Within r²SCAN+rVV10, manganese at the tungsten position (Mn_{W}) in scheelite CaWO4 (25% Mn) is found to have a net spin magnetic moment per cell of 1 μB and a largest atomic spin magnetic moment of 0.828 μB. NaAgF2 in C2/m was studied in HSEsol, where its theoretical VBM–CBM gap equals 3.6 eV. Within optPBE-vdW, TlFeBr3 in Pnma is found to have a magnetization M of 0.8 μB per atom. Sc3Se in Cmcm was studied in HSE06, where its formation enthalpy equals -0.9 eV/atom.